{"compound": "LiS₂Sc", "space_group": "R3̄m, No. 166", "system": "+0.75% uniaxial strain parallel to [11̄00]", "method": "DFT-PBE", "computed minimum direct band gap [eV]": 2.388}
{"compound": "KSbZn", "space_group": "P6̄m2, No. 187", "method": "HSE06@PBE", "computed minimum direct band gap [eV]": 1.363}
{"compound": "GaGeHSr", "space_group": "P3m1, No. 156", "method": "WC", "computed minimum direct band gap [eV]": 0.412}
{"compound": "CNNaO", "space_group": "R3m, No. 160", "method": "PBE0", "computed minimum direct band gap [eV]": 6.921}